Calculations on trigonal HfV2Rh9 (space group #164) with DFT-HSE06 yield a cell volume per atom of 13.8 Å3/atom.